Calculated properties

Crystal & Symmetry & Theory & Result \\
\hline
δ-Cu$_{7}$In$_{3}$ & - & DFT (r2SCAN) & Cu 3d PDOS at E$_{F}$ (states/eV/Cu atom) 0.074; In 5s PDOS at E$_{F}$ (states/eV/In atom) 0.072; In 5p PDOS at E$_{F}$ (states/eV/In atom) 0.33 \\
cubic La$_{12}$Ni$_{6}$Bi & Im$\bar{3}$ & DFT (r2SCAN) & La 5d PDOS at E$_{F}$ (states/eV/La atom) 1.30; La 4f PDOS at E$_{F}$ (states/eV/La atom) 0.13; Ni 3d PDOS at E$_{F}$ (states/eV/Ni atom) 0.29; Bi 6s PDOS at E$_{F}$ (states/eV/Bi atom) 0.058; Bi 6p PDOS at E$_{F}$ (states/eV/Bi atom) 0.34 \\
trigonal PdAu$_{2}$Te$_{6}$ & P$\bar{3}$1m & r²SCAN+rVV10 & Pd 4d PDOS at E$_{F}$ (states/eV/Pd atom) 0.40; Au 5d PDOS at E$_{F}$ (states/eV/Au atom) 0.18; Te 5s PDOS at E$_{F}$ (states/eV/Te atom) 0.029; Te 5p PDOS at E$_{F}$ (states/eV/Te atom) 0.56 \\
orthorhombic Sr$_{2}$ZnAl$_{3}$ & Pmm2 & DFT (r2SCAN) & Sr 4d PDOS at E$_{F}$ (states/eV/Sr atom) 0.50; Zn 3d PDOS at E$_{F}$ (states/eV/Zn atom) 0.009; Al 3p PDOS at E$_{F}$ (states/eV/Al atom) 0.48 \\
cubic ZrNbZn$_{4}$ & F$\bar{4}$3m & DFT (r2SCAN) & Zr 4d PDOS at E$_{F}$ (states/eV/Zr atom) 0.75; Nb 4d PDOS at E$_{F}$ (states/eV/Nb atom) 1.25; Zn 3d PDOS at E$_{F}$ (states/eV/Zn atom) 0.014 \\
tetragonal Y$_{2}$AgAu$_{4}$Al$_{3}$ & P$\bar{4}$m2 & DFT (r2SCAN) & Y 4d PDOS at E$_{F}$ (states/eV/Y atom) 1.11; Ag 4d PDOS at E$_{F}$ (states/eV/Ag atom) 0.081; Au 5d PDOS at E$_{F}$ (states/eV/Au atom) 0.11; Al 3p PDOS at E$_{F}$ (states/eV/Al atom) 0.63 \\
orthorhombic CaIrZnAl & Cmc2$_{1}$ & DFT (r2SCAN) & Ca 3d PDOS at E$_{F}$ (states/eV/Ca atom) 0.37; Ir 5d PDOS at E$_{F}$ (states/eV/Ir atom) 0.44; Zn 3d PDOS at E$_{F}$ (states/eV/Zn atom) 0.013; Al 3p PDOS at E$_{F}$ (states/eV/Al atom) 0.70 \\
monoclinic BaAg$_{2}$Sn$_{2}$ & C2/m & DFT (r2SCAN) & Ba 5d PDOS at E$_{F}$ (states/eV/Ba atom) 0.38; Ag 4d PDOS at E$_{F}$ (states/eV/Ag atom) 0.064; Sn 5s PDOS at E$_{F}$ (states/eV/Sn atom) 0.041; Sn 5p PDOS at E$_{F}$ (states/eV/Sn atom) 0.51 \\
orthorhombic ordered PtGe$_{0.5}$Si$_{0.5}$ & Pmc2$_{1}$ & DFT (r2SCAN) & Pt 5d PDOS at E$_{F}$ (states/eV/Pt atom) 0.18; Ge 4s PDOS at E$_{F}$ (states/eV/Ge atom) 0.079; Ge 4p PDOS at E$_{F}$ (states/eV/Ge atom) 0.15; Si 3p PDOS at E$_{F}$ (states/eV/Si atom) 0.16 \\
Y3Ir2PtIn2Sn & Amm2 & DFT (r2SCAN) & Y 4d PDOS at E$_{F}$ (states/eV/Y atom) 0.80; Ir 5d PDOS at E$_{F}$ (states/eV/Ir atom) 0.52; Pt 5d PDOS at E$_{F}$ (states/eV/Pt atom) 0.24; In 5s PDOS at E$_{F}$ (states/eV/In atom) 0.038; In 5p PDOS at E$_{F}$ (states/eV/In atom) 0.69; Sn 5s PDOS at E$_{F}$ (states/eV/Sn atom) 0.035 \\
ScHf3P4 & P2/c & DFT (r2SCAN) & Sc 3d PDOS at E$_{F}$ (states/eV/Sc atom) 0.42; Hf 5d PDOS at E$_{F}$ (states/eV/Hf atom) 0.57; P 3p PDOS at E$_{F}$ (states/eV/P atom) 0.10 \\
SrYAg10 & Pmmm & DFT (r2SCAN) & Sr 4d PDOS at E$_{F}$ (states/eV/Sr atom) 0.72; Y 4d PDOS at E$_{F}$ (states/eV/Y atom) 1.59; Ag 4d PDOS at E$_{F}$ (states/eV/Ag atom) 0.065 \\